Simulation summary

Crystal & Case & Functional & Remark & Infrared intensity (per cell, field normal to the surface) [km/mol] \\
\hline
α-cristobalite SiO2(101) with 4.9 single silanols per nm² & band of the Si-O stretch of OH bonded to Si (the higher in wavenumber of 2 such; 3 modes per cell) at the reacting site after the step O-SiMe3* + Sn(NMe2)4 → O-Sn(NMe2)3* + SiMe3(NMe2) (earlier: SiMe3(NMe2) binds at O-H and loses NMe2 as HNMe2), 1.6 nm² cell & PBEsol & not checked against measurements; the product may have lower forms & 200 \\
otherwise H-covered Si(110) & band of the rock of BH2 bonded to two Ge (mixed with the twist of BH2 bonded to two Ge; one mode per cell) at the reacting site after the step B2H6(g) → BH3* + BH3(g) (at two bonded surface atoms (bare Ge and bare Ge)), 1.3 nm² cell & PBEsol & not checked against measurements; the product may have lower forms & 0.4 \\
amorphous InGaZnO4 surface carrying 6.9 × 10¹⁴ OH/cm² & band of the O-H stretch of OH bonded to Ga (one mode per cell) at the reacting site before the step O-ZrCl3* + H2O → O-ZrCl2(OH)* + HCl (earlier: ZrCl4 binds at O-H and loses Cl as HCl), slab model with a cell area of 1.2 nm² & PBEsol & not checked against measurements; one small patch, and a learned potential made the glass; other bonds also changed, which the equation doesn't show & 14 \\
hydroxylated monoclinic HfO2(001) slab carrying 7.6 bridging OH groups per square nanometer & band of the O-H stretch of weakly hydrogen-bonded OH bonded to two Hf (one mode per cell) at the reacting site before the step O-H* + O-MoO2Cl* → (O)2MoO2* + HCl (earlier: MoO2Cl2 binds at O-H and loses Cl as HCl), slab model with a cell area of 1.1 nm² & PBEsol & not checked against measurements & 39 \\
β-Si3N4(0001) with 6.0 NH2 and 6.0 NH per nm² & band of the bend of CH bonded to two C and Hf (mixed with the C-C stretch of CH bonded to two C and Hf; C-C stretch of CH3 bonded to C; the highest in wavenumber of 5 such; one mode per cell) at the reacting site after the step N-H* + Hf(MeCp)2Me(OMe) → N-Hf(MeCp)2(OMe)* + CH4, 1.5 nm² cell & PBEsol & not checked against measurements; the product may have lower forms & 1.0 \\
Ru(0001), with a quarter layer of O in hcp hollows (2×2) & band of the O-C stretch of CH3 bonded to O (one mode per cell) at the reacting site after the step MeOH → OMe* + H* (MeOH dissociates at a bond to H), 1.0 nm² cell & r2SCAN+rVV10 & not checked against measurements; the product may have lower forms & 62 \\
surface-hydroxylated α-Al2O3(0001) with bridge-bonded OH at an areal density of 15.3 nm⁻² & band of the bend of OH bonded to two Al (the 2nd highest in wavenumber of 3 such; one mode per cell) at the reacting site before the step Ru(dmbd)(CO)3 → Ru(dmbd)(CO)2* + CO (dmbd = 2,3-dimethylbutadiene), slab model with a cell area of 1.4 nm² & rev-vdW-DF2 & not checked against measurements; less sure, as it couples to atoms that were held & 0.0 \\